{"compound": "Ga2MoO6", "space_group": "P42/mnm", "method": "Boltzmann equation in r2SCAN", "r2SCAN coherence fraction κ_C/(κ_P + κ_C) at 300 K [%]": 21.28, "lattice thermal conductivity anisotropy ratio κ_max/κ_min at 300 K (BTE, r2SCAN)": 1.16, "lattice contribution to the thermal conductivity along the least conducting axis at 300 K, calculated by solving the BTE with the r²SCAN functional [W m-1 K-1]": 4.21, "mode-averaged phonon linewidth normalized by frequency at 300 K with the r2SCAN meta-GGA [%]": 6.0, "directionally averaged lattice thermal conductivity κ_L at 300 K from the r2SCAN phonon BTE [W m-1 K-1]": 4.67}
{"compound": "S2Sc2Se", "space_group": "#71", "method": "Boltzmann equation in r2SCAN", "r2SCAN coherence fraction κ_C/(κ_P + κ_C) at 300 K [%]": 1.46, "lattice thermal conductivity anisotropy ratio κ_max/κ_min at 300 K (BTE, r2SCAN)": 1.73, "lattice contribution to the thermal conductivity along the least conducting axis at 300 K, calculated by solving the BTE with the r²SCAN functional [W m-1 K-1]": 7.43, "mode-averaged phonon linewidth normalized by frequency at 300 K with the r2SCAN meta-GGA [%]": 1.4, "directionally averaged lattice thermal conductivity κ_L at 300 K from the r2SCAN phonon BTE [W m-1 K-1]": 9.99}